First-principles data

According to PET-OMat-S (machine-learned potential), the Mg_Si defect (site 3 of 3) in 6H-silicon carbide (1 in 24) has a ΔE_sub of 3.91 eV.
At the MACE-MPA-0 (machine-learned potential) level, the Br_Se defect in orthorhombic Hg3ZnS2Se2 (#25) (1 in 8) shows a ΔE_sub of -0.34 eV.